GFN1-xTB (tight binding) predicts that In2Al2P3As (R3m) has a volume of 24.0 Å³ per atom.

r2SCAN gives Na2AsF5 (I4mm) a volume of 13.3 Å³ per atom.

EAM (force field) predicts that ZrNi5 (Cmmm) (uniaxial strain ε = -0.8% along [010]) has a volume of 12.0 Å³ per atom.

PET-OMat-S (machine-learned potential) predicts that Mg3ZnO4 (Pmm2) (+3% (001) biaxial strain) has a volume of 11.8 Å³ per atom.

PET-OMat-S (machine-learned potential) gives InAl3N3As (P3m1) a volume of 14.6 Å³ per atom.

r2SCAN+D3(BJ)-ATM predicts that ScAl4P3Se3 (Pmm2) has a volume of 23.5 Å³ per atom.

PBEsol predicts that TiRuIrIn (F-43m) has a volume of 15.2 Å³ per atom.

r2SCAN predicts that BaSrMg (F-43m) has a volume of 53.0 Å³ per atom.